Within transition-state theory on r2SCAN+rVV10 (no better than guessing on published processes), the initial uptake of HfI4 with no inhibitor on model native CuO_x surface (Cu2O(100), 5.6 bridge-bonded OH per nm²) relative to an amorphous SiO2 surface (4.1 OH per nm²) (precursor at 10 Pa) (remark: this method missed its lab check on sticking probabilities; first steps on ideal surfaces, not a film's selectivity; one patch of a glass that a learned potential made; the reference surface relaxed to a lower form; the slab has a lower form; this approach missed its lab check on selectivity; uptake on oxidised Cu may be too high) is found to have an orders of magnitude in uptake-rate ratio, oxidized Cu over SiO2, at 150 °C of 0.0, an orders of magnitude in uptake-rate ratio, oxidized Cu over SiO2, at 250 °C of 0.0 and an orders of magnitude in uptake-rate ratio, oxidized Cu over SiO2, at 350 °C of 0.0.